Simulation summary

- rhombohedral ordered BeS0.2Te0.8 (R3m, No. 160): GGA-PBEsol (remark: without LO-TO splitting) highest optical phonon frequency at Γ 592 1/cm